{"formula": "Sr2CaAu2", "sg": "P4/mbm", "xc": "PBEsol", "density of states N(E) averaged over approximately EF ± 0.2 eV [states/eV per atom]": 0.607, "modulus of rigidity (Hill average) [GPa]": 16.73, "aggregate Young's modulus Y (VRH) [GPa]": 44.02, "c11 [GPa]": 58.86, "c12 [GPa]": 26.11, "c13 [GPa]": 33.91}
{"formula": "Ta2RuPt", "sg": "C2/m, #12", "case": "(0 0 1) surface, film 4.8 angstroms in thickness", "xc": "BEEF-vdW", "remark": "doubtful", "density of states N(E) averaged over approximately EF ± 0.2 eV [states/eV per atom]": 1.098}
{"formula": "Ru2Rh2Co3", "sg": "R3m", "case": "(11-20) surface, 5.2 Å film", "xc": "PBEsol", "density of states N(E) averaged over approximately EF ± 0.2 eV [states/eV per atom]": 1.306, "spin polarization near the Fermi level [%]": -25.15, "maximum local spin moment [Bohr magnetons]": 1.990}
{"formula": "LaAgZn2", "sg": "Pnma", "case": "(001) surface, 15.3 Å film", "xc": "r2SCAN", "density of states N(E) averaged over approximately EF ± 0.2 eV [states/eV per atom]": 0.727}
{"formula": "TaMnPt2", "sg": "I4/mmm", "xc": "LDA", "density of states N(E) averaged over approximately EF ± 0.2 eV [states/eV per atom]": 0.625, "average Fermi velocity [10⁵ m/s]": 4.280, "spin polarization near the Fermi level [%]": -7.80, "maximum local spin moment [Bohr magnetons]": 2.484}
{"formula": "Cr2AlC", "sg": "R-3m", "case": "(11-20) surface, 4.2 Å film", "xc": "PBEsol", "density of states N(E) averaged over approximately EF ± 0.2 eV [states/eV per atom]": 0.950, "spin polarization near the Fermi level [%]": 41.10, "maximum local spin moment [Bohr magnetons]": 1.659}
{"formula": "Ta2Ru", "sg": "I4/mmm, #139", "case": "(0 0 1) surface, film 19.3 angstroms in thickness", "xc": "WC", "density of states N(E) averaged over approximately EF ± 0.2 eV [states/eV per atom]": 1.107}
{"formula": "TiTaSi", "case": "(100) film, about 11 Å thick (on the ordered crystal's own axes), with Hf for the outermost Ti", "xc": "HSE06", "density of states N(E) averaged over approximately EF ± 0.2 eV [states/eV per atom]": 0.530}
{"formula": "V2AlN", "sg": "R-3m, #166", "case": "(11-20) surface, film 7.1 angstroms in thickness", "xc": "HSE06", "density of states N(E) averaged over approximately EF ± 0.2 eV [states/eV per atom]": 0.511}
{"formula": "Heusler MnCu2In", "case": "(1 1 0) surface, film 8.6 angstroms in thickness", "xc": "SCAN+rVV10", "density of states N(E) averaged over approximately EF ± 0.2 eV [states/eV per atom]": 0.450, "maximum local spin moment [Bohr magnetons]": 4.285}
{"formula": "Pt3Ni5", "sg": "P4/mmm, #123", "case": "(1 1 0) surface, film 5.6 angstroms in thickness", "xc": "r2SCAN", "density of states N(E) averaged over approximately EF ± 0.2 eV [states/eV per atom]": 1.080, "spin polarization near the Fermi level [%]": -75.23, "maximum local spin moment [Bohr magnetons]": 1.027}
{"formula": "Ti2InN", "sg": "R3m", "xc": "r2SCAN+SOC", "density of states N(E) averaged over approximately EF ± 0.2 eV [states/eV per atom]": 0.533, "average Fermi velocity [10⁵ m/s]": 2.999}